DFT results

TaP [I4<sub>1</sub>md, tetragonal] by r²SCAN => density ρ 11.19 g/cc, decomposition energy (negative if stable) -189 meV per atom, cohesive energy 6.70 eV/atom, density of states at the Fermi level 0.04 per eV per atom [experimental value: density = 10.9 g/cm³ (NbAs type)]
Mo<sub>2</sub>NbTa [Fm-3m, cubic] by r²SCAN => density ρ 11.61 g/cc, decomposition energy (negative if stable) 3 meV per atom, cohesive energy 6.58 eV/atom, density of states at the Fermi level 0.54 per eV per atom
Os<sub>2</sub>Sc [P6<sub>3</sub>/mmc, hexagonal] by r²SCAN => density ρ 14.26 g/cc, decomposition energy (negative if stable) -181 meV per atom, cohesive energy 7.18 eV/atom, density of states at the Fermi level 0.88 per eV per atom
Tc<sub>2</sub>MgB<sub>2</sub> [P4/mbm, tetragonal] by r²SCAN => density ρ 7.58 g/cc, decomposition energy (negative if stable) -43 meV per atom, cohesive energy 5.70 eV/atom, density of states at the Fermi level 0.11 per eV per atom
InV3O9 [C2/c] by r2SCAN+U => density ρ 3.14 g/cc, decomposition energy (negative if stable) 3 meV per atom
Al<sub>2</sub>Fe<sub>3</sub>B<sub>2</sub> [Cmmm, orthorhombic] by r²SCAN => density ρ 5.77 g/cc, decomposition energy (negative if stable) 29 meV per atom, cohesive energy 5.06 eV/atom, density of states at the Fermi level 0.34 per eV per atom
SnIn<sub>8</sub>Tl<sub>4</sub>Si<sub>2</sub>Te<sub>19</sub> [C2, monoclinic] by r2SCAN+rVV10 => density ρ 5.98 g/cc, decomposition energy (negative if stable) 55 meV per atom, cohesive energy 3.02 eV/atom
Ag<sub>2</sub>Ba<sub>2</sub>LiKPo<sub>2</sub>Te<sub>4</sub> [Pmmn, orthorhombic] by r2SCAN+rVV10 => density ρ 6.42 g/cc, decomposition energy (negative if stable) -14 meV per atom, cohesive energy 3.42 eV/atom, density of states at the Fermi level 0.07 per eV per atom
In<sub>3</sub>AgCs<sub>2</sub>Te<sub>6</sub> [C2/c, monoclinic] by r2SCAN+rVV10 => density ρ 5.17 g/cc, decomposition energy (negative if stable) -2 meV per atom, cohesive energy 3.03 eV/atom
Ga<sub>2</sub>MgTe<sub>4</sub> [P-42m, tetragonal] by r2SCAN+rVV10 => density ρ 5.03 g/cc, decomposition energy (negative if stable) 20 meV per atom, cohesive energy 3.11 eV/atom
K2BaNi3O6 [P-1] by r2SCAN+U => density ρ 4.39 g/cc, decomposition energy (negative if stable) 64 meV per atom
Ti<sub>3</sub>Y<sub>2</sub>O<sub>9</sub> [P2<sub>1</sub>2<sub>1</sub>2<sub>1</sub>, orthorhombic] by r²SCAN => density ρ 4.73 g/cc, cohesive energy 6.96 eV/atom
Mo<sub>2</sub>ZrO<sub>8</sub> [C2/m, monoclinic] by r2SCAN+rVV10 => density ρ 4.35 g/cc, decomposition energy (negative if stable) 26 meV per atom, cohesive energy 6.25 eV/atom [experimental value: Mo2ZrO8 (phase not stated): density = 3.9 g/cm³]
ZrTeSe<sub>2</sub> [P2<sub>1</sub>/m, monoclinic] by r2SCAN+rVV10 => density ρ 6.08 g/cc, decomposition energy (negative if stable) 46 meV per atom, cohesive energy 4.60 eV/atom
SrBa<sub>4</sub>O<sub>4</sub> [R-3m, rhombohedral] by r²SCAN => density ρ 5.41 g/cc, decomposition energy (negative if stable) 70 meV per atom, cohesive energy 4.80 eV/atom, density of states at the Fermi level 0.27 per eV per atom
InSb<sub>2</sub>Te<sub>4</sub> [R-3m, rhombohedral] by optB86b-vdW => density ρ 6.51 g/cc, decomposition energy (negative if stable) 11 meV per atom, density of states at the Fermi level 0.56 per eV per atom
IrFe [Pm-3m, cubic] by r²SCAN => density ρ 15.43 g/cc, decomposition energy (negative if stable) -68 meV per atom, cohesive energy 6.08 eV/atom, density of states at the Fermi level 0.24 per eV per atom
TaMgN<sub>2</sub> [P6<sub>3</sub>/mmc, hexagonal] by r²SCAN => density ρ 9.39 g/cc, decomposition energy (negative if stable) 68 meV per atom, cohesive energy 6.09 eV/atom, density of states at the Fermi level 0.22 per eV per atom
Ag<sub>2</sub>Mg<sub>2</sub>FeP<sub>3</sub>O<sub>12</sub> [C2/c, monoclinic] by r2SCAN+U => density ρ 4.58 g/cc, decomposition energy (negative if stable) -1 meV per atom
Ba<sub>2</sub>SbI [R-3m, rhombohedral] by r2SCAN+rVV10 => density ρ 4.81 g/cc, decomposition energy (negative if stable) -26 meV per atom, cohesive energy 3.85 eV/atom
Al2GeO5 [C2/c] by r²SCAN => density ρ 4.76 g/cc, decomposition energy (negative if stable) 29 meV per atom, cohesive energy 5.89 eV/atom
BaHg5 [P6/mmm] by r²SCAN => density ρ 11.13 g/cc, decomposition energy (negative if stable) 3 meV per atom, cohesive energy 1.09 eV/atom, density of states at the Fermi level 0.42 per eV per atom
Pb<sub>2</sub>Sr [P-3m1, trigonal] by optB86b-vdW => density ρ 8.06 g/cc, density of states at the Fermi level 0.085 per eV per atom
Sn<sub>5</sub>Te<sub>6</sub> [R-3m, rhombohedral] by r²SCAN => density ρ 6.27 g/cc, decomposition energy (negative if stable) -1 meV per atom, cohesive energy 2.97 eV/atom, density of states at the Fermi level 0.44 per eV per atom
AgCsTe [C2/m, monoclinic] by r2SCAN+rVV10 => density ρ 5.41 g/cc, decomposition energy (negative if stable) 18 meV per atom, cohesive energy 2.89 eV/atom
Al<sub>6</sub>YLu [P4/mmm, tetragonal] by r²SCAN => density ρ 4.75 g/cc, decomposition energy (negative if stable) 17 meV per atom, cohesive energy 4.19 eV/atom, density of states at the Fermi level 0.29 per eV per atom
NbTiTe<sub>3</sub> [Cm, monoclinic], no spin by r2SCAN+D4 => density ρ 6.80 g/cc, density of states at the Fermi level 0.674 per eV per atom
Cd<sub>2</sub>AgTe<sub>2</sub>I [Cmc2<sub>1</sub>, orthorhombic] by r²SCAN => density ρ 5.58 g/cc, decomposition energy (negative if stable) 15 meV per atom, cohesive energy 2.28 eV/atom
zinc-blende ZnSe [F-43m] by r²SCAN => density ρ 5.27 g/cc, decomposition energy (negative if stable) -527 meV per atom, cohesive energy 2.85 eV/atom [experimental value: density = 5.27 g/cm³ (Irtran 4), cohesive energy = 2.7 eV per atom (zincblende)]
CaYAlO4 [I4mm] by r²SCAN => density ρ 4.67 g/cc, decomposition energy (negative if stable) 16 meV per atom, cohesive energy 6.52 eV/atom
Sn<sub>3</sub>LaKSe<sub>5</sub> [R3m, rhombohedral] by r²SCAN => density ρ 5.13 g/cc, decomposition energy (negative if stable) 48 meV per atom, cohesive energy 3.78 eV/atom
scheelite-type CrSrO<sub>4</sub> by r²SCAN => density ρ 4.08 g/cc, decomposition energy (negative if stable) 14 meV per atom, cohesive energy 5.31 eV/atom [experimental value: CrSrO4 (monoclinic, P21/c): density = 3.895 g/cm³ (288 K)]